Calculated properties

thermal ALD of MoSi2 on Si-terminated hexagonal MoSi2(10-11) from MoH2Cp2, then SiH4, then H2, doses: 10 Pa for 2 s then 100 Pa for 10 s then 100 Pa for 10 s, with 5 s purges by a mean-field microkinetic model on RPBE//rev-vdW-DF2 (worse than guessing on published processes) (remark: this model missed its lab check; growth from the precursor alone may be false; the model has no sink for the precursor's carbon, so any that stays limits growth; no growth of MoSi2; that may be false, as this functional puts deposition too far uphill) -> net areal density of Mo atoms added per cycle at 400 °C 0.0051 atoms/nm², net areal density of Si atoms added per cycle at 400 °C 0.010 atoms/nm²
thermal ALD cycle Mo(C6H6)2 / purge / HCOOH / purge for Mo on Mo(111), doses: 10 Pa for 2 s then 100 Pa for 10 s, with 5 s purges by a mean-field microkinetic model on rev-vdW-DF2 (worse than guessing on published processes) (remark: this model missed its lab check; the model has no sink for the precursor's carbon, so any that stays limits growth; saturation is unsure, as dense layers rebuild the surface; self-limited growth, with solid MoC favoured) -> net areal density of Mo atoms added per cycle at 200 °C 0.44 atoms/nm², net areal density of Mo atoms added per cycle at 400 °C 0.20 atoms/nm²
Mo5Si3 film grown by thermal ALD from sequential Mo(C6H6)2 and Si2H6 exposures, in that order, on Si-terminated Mo5Si3(110), doses: 10 Pa for 2 s then 100 Pa for 10 s, with 5 s purges by a mean-field microkinetic model on RPBE//rev-vdW-DF2 (worse than guessing on published processes) (remark: this model missed its lab check; the model has no sink for the precursor's carbon, so any that stays limits growth; no growth of Mo5Si3; that may be false, as this functional puts deposition too far uphill) -> net areal density of Mo atoms added per cycle at 100 °C 0.00 atoms/nm², net areal density of Si atoms added per cycle at 100 °C 0.00 atoms/nm², net areal density of Mo atoms added per cycle at 200 °C 0.00 atoms/nm², net areal density of Si atoms added per cycle at 200 °C 0.00 atoms/nm², net areal density of Mo atoms added per cycle at 300 °C 0.00 atoms/nm², net areal density of Si atoms added per cycle at 300 °C 0.00 atoms/nm²
thermal ALD of Mo2N on Mo/N-terminated β-Mo2N(001) from Mo(N(CH3)2)4, then (CH3)2NNH2, doses: 10 Pa for 2 s then 100 Pa for 10 s, with 5 s purges by a mean-field microkinetic model on RPBE//rev-vdW-DF2 (worse than guessing on published processes) (remark: this model missed its lab check; the model lacks some of a nitride's states, so a lack of growth may be false; the model has no sink for the precursor's carbon, so any that stays limits growth; saturation is unsure, as dense layers rebuild the surface; no growth of Mo2N, with solid Mo2C favoured; that may be false, as this functional puts deposition too far uphill; not yet steady) -> net areal density of Mo atoms added per cycle at 300 °C 0.00 atoms/nm², net areal density of N atoms added per cycle at 300 °C 0.0082 atoms/nm²